DFT results

Cs2TaNbO6 in P4/mmm, #123 by DFT-PBEsol (remark: without LO-TO splitting) → highest optical phonon frequency at Γ 667 cm⁻¹
ZrSi2N4 in R3m, #160, lattice fixed to that of GeSi2N4 by DFT-PBEsol (remark: without LO-TO splitting) → highest optical phonon frequency at Γ 1098 cm⁻¹
TiV3O8 in Pmmm by PET-OMat-S (machine-learned potential) (remark: without LO-TO splitting) → highest optical phonon frequency at Γ 770 cm⁻¹
ScMnNi4In2 in R-3m, #166 by MACE-MPA-0 (machine-learned potential) (remark: without LO-TO splitting) → highest optical phonon frequency at Γ 215 cm⁻¹
Ta3VSe10 in Pm, #6 by PET-MAD-S 1.6 (machine-learned potential) (remark: without LO-TO splitting) → highest optical phonon frequency at Γ 280 cm⁻¹
SnWO5 in I4mm, #107 by SevenNet-0 (machine-learned potential) (remark: without LO-TO splitting) → highest optical phonon frequency at Γ 988 cm⁻¹
GeSi4C5 in Cm by PET-MAD-S 1.6 (machine-learned potential) (remark: without LO-TO splitting) → highest optical phonon frequency at Γ 852 cm⁻¹
1T-palladium ditelluride by DFT-PBEsol (remark: without LO-TO splitting) → highest optical phonon frequency at Γ 180 cm⁻¹